DFT results

La1 O4 Sr1 in Amm2 by r2SCAN+rVV10 → shear modulus 31 GPa, Young's modulus 77 GPa